formula & symmetry & case & theory & remark & result \\
\hline
BN & F-43m & C on B's site, charge 0, spin 1/2, about C3v symmetry, nucleus: N with 4 B at 1.55 to 1.57 Å, 2.95 Å from the atom with the most spin, mean of 3 alike & DD-PBE0 on HSE06 geometries & this charge is never the stable one & ¹⁴N isotropic hyperfine coupling constant 3.03 MHz; axial part b of the ¹⁴N hyperfine interaction (A∥ = a$_{iso}$ + 2b) 0.15 MHz; ¹⁴N nuclear quadrupole coupling constant 0.08 MHz; net spin within the atom's Voronoi cell 0.001 electrons \\
beta-trisilicon tetranitride & - & vacancy–O complex (Va$_\text{Si}$–O$_\text{i}$), charge +3, spin 1/2, about C1 symmetry, nucleus: N with 1 N at 1.35 Å and 2 Si at 1.79 to 1.89 Å, 1.35 Å from the atom with the most spin & DFT-HSE06 & - & ¹⁴N isotropic hyperfine coupling constant 8.45 MHz; axial part b of the ¹⁴N hyperfine interaction (A∥ = a$_{iso}$ + 2b) 13.5 MHz; ¹⁴N nuclear quadrupole coupling constant 5.05 MHz; EFG asymmetry parameter η 0.55; net spin within the atom's Voronoi cell 0.238 electrons; net s-electron spin within the atom's projector augmented-wave sphere 0.006 electrons \\
wurtzite GaN & P63mc & O on N's site next to a vacancy of Ga, charge -1, spin 1/2, about C1 symmetry, nucleus: N with 3 Ga at 1.92 to 1.93 Å, with the most spin & DD-PBE0 on HSE06 geometries & - & ¹⁴N isotropic hyperfine coupling constant 33.9 MHz; axial part b of the ¹⁴N hyperfine interaction (A∥ = a$_{iso}$ + 2b) 37.3 MHz; ¹⁴N nuclear quadrupole coupling constant 3.90 MHz; net spin within the atom's Voronoi cell 0.814 electrons \\
orthorhombic disilicon dinitride oxide (Si$_2$N$_2$O) & #36 & substitutional B on the Si site (B$_\text{Si}$), charge 0, spin 1/2, about C1 symmetry, nucleus: N with 1 B at 1.70 Å and 2 Si at 1.79 to 1.81 Å, with the most spin & DD-PBE0 on HSE06 geometries & - & ¹⁴N isotropic hyperfine coupling constant 32.3 MHz; axial part b of the ¹⁴N hyperfine interaction (A∥ = a$_{iso}$ + 2b) 39.5 MHz; ¹⁴N nuclear quadrupole coupling constant 4.23 MHz; net spin within the atom's Voronoi cell 0.834 electrons \\
wurtzite aluminium nitride & - & C at an interstitial site (C$_\text{i}$), charge +3, spin 1/2, about C3v symmetry, nucleus: N with 4 Al at 1.85 to 1.92 Å, 4.54 Å from the atom with the most spin, mean of 3 alike & DD-PBE0 on HSE06 geometries & this charge is never the stable one; a lower, rearranged state exists & ¹⁴N isotropic hyperfine coupling constant 2.19 MHz; axial part b of the ¹⁴N hyperfine interaction (A∥ = a$_{iso}$ + 2b) 0.43 MHz; ¹⁴N nuclear quadrupole coupling constant 0.42 MHz; net spin within the atom's Voronoi cell 0.008 electrons \\
diamond cubic elemental silicon & #227 & C–N complex (C$_\text{Si}$–N$_\text{i}$), charge 0, spin 1/2, about C1 symmetry, nucleus: N with 3 Si at 1.73 to 1.79 Å, part of the defect, 1.73 Å from the atom with the most spin & DFT-HSE06 & - & ¹⁴N isotropic hyperfine coupling constant 6.36 MHz; axial part b of the ¹⁴N hyperfine interaction (A∥ = a$_{iso}$ + 2b) 1.01 MHz; ¹⁴N nuclear quadrupole coupling constant -2.52 MHz; EFG asymmetry parameter η 0.69; net spin within the atom's Voronoi cell 0.021 electrons; net s-electron spin within the atom's projector augmented-wave sphere 0.002 electrons \\
4H-SiC & P63mc & interstitial N, 4H polytype, charge 0, spin 1/2, about Cs symmetry, nucleus: N with 1 C at 1.37 Å and 2 Si at 1.69 to 1.71 Å, part of the defect, 1.37 Å from the atom with the most spin & DFT-HSE06 & - & ¹⁴N isotropic hyperfine coupling constant -2.10 MHz; axial part b of the ¹⁴N hyperfine interaction (A∥ = a$_{iso}$ + 2b) 4.45 MHz; ¹⁴N nuclear quadrupole coupling constant -3.37 MHz; EFG asymmetry parameter η 0.29; net spin within the atom's Voronoi cell 0.071 electrons; p-orbital spin population in the atom's PAW sphere 0.040 electrons \\
alpha-quartz GeO2 & P3121 & N on O's site, charge 0, spin 1/2, about C1 symmetry, nucleus: N with 2 Ge at 1.82 to 1.83 Å, part of the defect and with the most spin & DFT-HSE06 & - & ¹⁴N isotropic hyperfine coupling constant 26.0 MHz; axial part b of the ¹⁴N hyperfine interaction (A∥ = a$_{iso}$ + 2b) 41.6 MHz; net spin within the atom's Voronoi cell 0.924 electrons; net s-electron spin within the atom's projector augmented-wave sphere 0.021 electrons; p-orbital spin population in the atom's PAW sphere 0.575 electrons \\
m-hafnium(IV) oxide & - & N–Si complex (N$_\text{O}$–Si$_\text{Hf}$), charge 0, spin 1/2, on the O site with 4 Hf at a mean 2.20 Å, about C1 symmetry, nucleus: N with 1 Si at 1.77 Å and 3 Hf at 2.38 to 2.78 Å, part of the defect and with the most spin & r2SCAN on HSE06 geometries & this charge is never the stable one; in a test radical the isotropic part was over 25% off the all-electron value & ¹⁴N isotropic hyperfine coupling constant 48.5 MHz; axial part b of the ¹⁴N hyperfine interaction (A∥ = a$_{iso}$ + 2b) 35.3 MHz \\